Simulation summary

With GGA-PBEsol, we obtain for Nb$_2$B (I4/mcm) an average volume per atom of 13.4 Å³/atom.
Calculations on platinum disulphide (P-3m1) (+1% uniaxial strain along [1-100]) with optB88-vdW yield a lowest q = 0 optical phonon frequency ν$_{opt}$ (minus sign if imaginary) of 286.0 cm-1.